First-principles data

1. Se2Te in C2, sheet, 2 layers: HISS calculated Eg^dir 2.615 eV, hole conductivity effective mass (directional harmonic mean) 0.665 m0
2. GdYNb2O8 in I-4m2: HSE calculated band gap 5.65 eV
3. Al2Ru in I4/mmm, Ti_{Al}, 1 in 18: BEEF-vdW calculated energy gap between occupied and unoccupied states 0.000 eV
4. HgZn3S3Se in P3m1, Ag substituting for Hg (next to 4 S), 25% Ag: PBEsol+D3(BJ) (remark: doubtful) total spin magnetic moment of the cell 0.010 Bohr magnetons, maximum local spin moment 0.003 Bohr magnetons
5. Cr3V in Cmcm: DFT-LDA (remark: doubtful: it includes the strain energy of another functional's geometry) formation energy per atom -0.04 eV per atom
6. C2HfN2Zr3 in Pmm2, Ti_{Zr} (site 3 of 3), 1 in 12: r²SCAN+SOC average DOS within approximately ±0.4 eV of the Fermi level 0.231 states/eV per atom
7. B20 GeRu, Cr_{Ru}, 1 in 16: GGA-PBEsol total spin magnetic moment of the cell 2 Bohr magnetons, maximum local spin moment 1.903 Bohr magnetons
8. CoPt3(110) surface in Pmmm, 4.4 Å film: DFT-LDA (remark: doubtful) average DOS within approximately ±0.2 eV of the Fermi level 1.665 states/eV per atom, spin polarization near the Fermi level -34.65 %
9. orthorhombic FeO3Y: vdW-DF net magnetic moment μ 0.55 Bohr magnetons per atom
10. AgCo2Sn4 in R-3m: PET-OMat-S (machine-learned potential) (remark: without LO-TO splitting) highest phonon wavenumber at q = 0 (without LO–TO splitting) 196 cm^-1
11. SnGe2C in P-6m2, neutral C vacancy, 32-atom cell: GGA-PBEsol calculated energy gap between occupied and unoccupied states 0.000 eV
12. Ba2CuO7Si2 in P-421m, Cl_{O} (site 1 of 3), 1 in 28: GGA-PBEsol ΔE_sub 3.44 eV
13. MgMn2Rh3 in P4/mmm: HSE (remark: doubtful: it includes the strain energy of another functional's geometry) formation energy per atom -0.53 eV per atom
14. Cl6K2S in C2/m: PET-OMAD-S (machine-learned potential) cell volume per atom 24.9 Å3/atom
15. CdHg3Se2Te2(11-20) surface in R3m, 4.5 Å film: r²SCAN IP 5.45 eV
16. BeCN2(100) surface in I-4m2, 8.9 Å film: r²SCAN IP 6.30 eV
17. CrHfN3Ti in Cm, Mn_{Ti} (site 1 of 2), 1 in 6: r²SCAN average DOS within approximately ±0.4 eV of the Fermi level 0.326 states/eV per atom, spin polarization near the Fermi level -5.77 %, total spin magnetic moment of the cell 18.42 Bohr magnetons, maximum local spin moment 3.875 Bohr magnetons
18. CoPdSb2 in P-3m1: PET-OMat-S (machine-learned potential) incompressibility 115 GPa
19. Ba6NPd in C2/m: PET-OMAD-S (machine-learned potential) incompressibility 13 GPa
20. Ag2NiAu in Cmmm: r²SCAN cell parameter a 3.989 Å, unit-cell edge length b 3.997 Å, lattice parameter c 7.806 Å, ρ 12.58 g cm⁻³, mean distance to the closest neighbouring atom 2.698 Å, average distance from Ni to its 12 nearest neighbors 2.713 Å
21. PdRh2Ru(110) surface in P4/mmm, 7.6 Å film: r²SCAN+SOC average DOS within approximately ±0.2 eV of the Fermi level 1.274 states/eV per atom
22. CdGeK2Se4(001) surface in I-42m, 6.8 Å film: HSE electron affinity (EA) 5.10 eV
23. Ir6CoGa5 in Immm, (001) surface, 6.4 Å film: r²SCAN (remark: doubtful: it includes the strain energy of another functional's geometry) E_surf 1.63 J/m^2
24. Al2Co3Cu in P4mm: HISS (remark: doubtful: the run may have ended in a false, metastable or unconverged electronic or spin state) average DOS within approximately ±0.4 eV of the Fermi level 0.227 states/eV per atom, spin polarization near the Fermi level -6.63 %